Within HSE06 ΔSCF on r2SCAN geometries, an O atom (neighbours Ga at 1.88 Å (which has 4 O), Zn at 2.01 Å (4 O), Zn at 2.03 Å (4 O), Zn at 2.03 Å (4 O)) in a-GaZnO (Ga:Zn = 2:1) (defect-free quenched configuration #4) (remark: not checked against measurements; a learned potential made the glass) is found to have a core-level O 1s binding-energy shift (relative to its element's mean in the defect-free film) of 0.26 eV.

Within PBEsol on HSE06 geometries, interstitial H (charge -1; 5.1 Å into the amorphous SiO2 from the interface; nearest its centre are H at 0.0 Å, Si at 1.5 Å and O at 2.3 Å) in a stack of SiO2/Si(001) interface at a compressive biaxial strain of 1.5% (remark: atoms' shifts narrowly missed their lab check; one small model of the interface) is found to have an initial-state Si 2p binding-energy shift caused by the defect (one atom 2.9 Å from the defect's centre) of -0.69 eV, an initial-state Si 2p binding-energy shift caused by the defect (mean over 2 atoms 3.0 Å from the defect's centre) of -1.17 eV, an initial-state O 1s binding-energy shift caused by the defect (one atom 3.1 Å from the defect's centre) of -0.67 eV, an initial-state O 1s binding-energy shift caused by the defect (one atom 3.2 Å from the defect's centre, the 3rd highest in value of 3 sorts there) of -2.05 eV, an initial-state O 1s binding-energy shift caused by the defect (one atom 3.2 Å from the defect's centre, the 2nd highest in value of 3 sorts there) of -0.83 eV and an initial-state O 1s binding-energy shift caused by the defect (one atom 3.2 Å from the defect's centre, the highest in value of 3 sorts there) of -0.73 eV.

An Al atom (in C2H6Al; bonded to 2 C, and to 3 O of the surface) of the adsorbed product of the step O-H* + AlMe3 → O-AlMe2* + CH4 on OH-terminated β-Ga2O3(010) with 5.8 terminal and 5.8 bridging hydroxyls per nm² (θ = 0.73 nm⁻²) was studied in r2SCAN on r2SCAN+rVV10 geometries (remark: the product may have lower forms), where its Bader charge of Al (ground state) equals 2.40 e, its Bader charge of Al (with the core hole, counting its charge) equals 2.62 e and its adsorbate's gain of Bader electrons with the core hole (which overstates the charge transfer) equals 0.30.

An O atom (bonded to 2 Ga and 1 Zn; 3.46 Å from the defect) at interstitial H (charge +1; as a hydroxyl; nearest metals Zn at 2.2 Å, Zn at 2.5 Å, Ga at 2.7 Å, Zn at 2.7 Å and Ga at 2.8 Å) in a-GaZnO (Ga:Zn = 1:1) was studied in r2SCAN (remark: such values missed their lab check; a learned potential made the glass; includes a lasting rearrangement of the glass), where its quadrupole coupling C_Q of ¹⁷O equals 5.56 MHz and its field-gradient asymmetry η equals 0.48.

Zirconium-site molybdenum (MoZr) in monoclinic ZrO2 (charge +1, spin 1/2, about C1 symmetry, nucleus: Zr with 7 O at 2.03 to 2.28 Å, 3.32 Å from the atom with the most spin) was studied in PBEsol on HSE06 geometries (remark: not checked against measurements), where its quadrupole coupling eQVzz/h of ⁹¹Zr equals -25.2 MHz.

Ti on Cd's site in zinc-blende CdTe [F-43m] was studied in DD-RSH-CAM, where its distance from the Ti atom to its nearest neighbour, Te (charge 0) equals 2.82 Å and its displacement of the Ti atom from the lattice site (charge 0) equals 0.05 Å.

Within HSE06, hafnium-site tantalum adjacent to oxygen-site carbon (TaHf–CO) in monoclinic HfO2 (charge 0, spin 1/2, on the O site with 4 Hf at a mean 2.20 Å, about C1 symmetry, nucleus: O with 3 Hf at 2.14 to 2.24 Å and 1 Ta at 2.22 Å, 2.53 Å from the atom with the most spin) (remark: this charge is never the stable one) is found to have an isotropic ¹⁷O hyperfine coupling a of -27.4 MHz, an axial ¹⁷O hyperfine coupling b (A∥ = a + 2b) of -9.98 MHz, a quadrupole coupling eQVzz/h of ¹⁷O of -1.46 MHz, a field-gradient asymmetry η of 0.58, a net spin on the atom (in its Voronoi cell) of 0.061 electrons and a net s spin on the atom (in its PAW sphere) of 0.003 electrons.

Within B3LYP-D4/C-PCM, the intermediate in the aqueous cleavage of the Si-O bond of SiH2(SiH3)-OH (a cluster model of silicon) by acid hydrolysis with H3O⁺ (3 further explicit waters, etchant at 1 mol/L, associative path; at this point: adduct) is found to have a Si-O distance (bond to the leaving group) of 2.371 Å.

Within r2SCAN+rVV10, a 4-atom Sb cluster on TiN(111) terminated by a complete F layer at the positions of the next N layer (energetically preferred flat adsorption geometry) (remark: the flat form may be barely stable, or a saddle; an idealized termination) is found to have a shortest Sb-Sb distance within the cluster of 2.77 Å, a shortest distance to a surface F atom of 3.50 Å, a net Bader charge on the cluster of 0.09 e, a net Hirshfeld spin moment on the cluster of 0.0 μB and an adhesion energy against the free cluster frozen in this shape (positive if bound) of 0.53 eV.

Within LAK on r2SCAN geometries, an O atom (bonded to 1 In and 3 Zn; to 1 In and 4 Zn without the defect; 3.25 Å from the defect) at an O vacancy holding one H (charge -1; as H on metal; the missing O was bonded to 1 In and 3 Zn; nearest metals Zn at 1.9 Å, Zn at 2.0 Å, Zn at 2.1 Å, In at 2.6 Å and Zn at 3.1 Å) in a-InZnO (In:Zn = 1:5) (remark: such values missed their lab check; a learned potential made the glass; metals trap two of the electrons, and in HSE06 such forms are almost never as stable as charge +1) is found to have a quadrupole coupling C_Q of ¹⁷O of -1.97 MHz.

He bound to the Ti vacancy in Ti2AlC [P63/mmc] (He–Ti coordination number 3, V_Ti rearranged to V_Al + Al_Ti) was studied in r2SCAN, where its vibrational energy ħω of He in the fixed host (lowest of three modes) equals 31 meV, its vibrational energy ħω of He in the fixed host (middle of three modes) equals 34 meV and its vibrational energy ħω of He in the fixed host (highest of three modes) equals 45 meV.

Within HSE06, substitutional zinc adjacent to substitutional tin (ZnSi–SnSi) in diamond cubic Si [Fd-3m] (ground-state configuration in each charge state) is found to have a relaxation volume (charge -2, Fermi level at the valence band top) of 13.4 Å³, a relaxation volume (charge -2, Fermi level at the conduction band bottom) of 19.1 Å³, a slope of the formation energy with tensile biaxial strain in the (001) plane (charge -2, Fermi level at the valence band top) of -103 meV/%, a slope of the formation energy with tensile strain under uniaxial stress along [110] (charge -2, Fermi level at the valence band top, minimum over orientations) of -52 meV/% and a slope of the formation energy with tensile strain under uniaxial stress along [110] (charge -2, Fermi level at the valence band top, maximum over orientations) of -44 meV/%.